formula	symmetry	functional	formation energy per atom [eV atom⁻¹]
K2MgSnTe4	I-42m	r²SCAN+rVV10	-0.9
Ca₃Ag₄Zn₄ intermetallic	C2/m	r2SCAN	-0.2
TiCu₃La₆Sr₂O₁₆	Cmmm	r2SCAN	-3.0
Ir2GeSi	P21/m	r2SCAN	-0.5
ordered Ba₀.₅Ca₀.₅PtGa₂	Amm2	r2SCAN	-0.8
lanthanum nickel rhodium phosphide La₂Ni₃RhP₄	P4̄m2	r2SCAN	-1.1
Tl2InUI6	R3	r²SCAN+U	-0.9
strontium iron niobium oxide Sr₂FeNbO₆	P4/mmm	r²SCAN+U	-2.9
scandium gallium antimonide Sc₆Ga₅Sb	Cmmm	r2SCAN	-0.6
ordered CaZn₂In₁.₅Al₀.₅	P4̄m2	r2SCAN	-0.3
Mg2Rh5GeSi2	P4/mbm	r2SCAN	-0.7
CsLiCrO4	P21/c	r2SCAN	-2.2
AuAgTe₂S₂	P2/c	r²SCAN+rVV10	0.0
MgNb₄Ir₅ intermetallic	P4/mmm	r2SCAN	-0.6
Zr₂Mn₃ intermetallic	Fdd2	r2SCAN	0.0
Na₂KPO₃S	Cm	r2SCAN	-2.1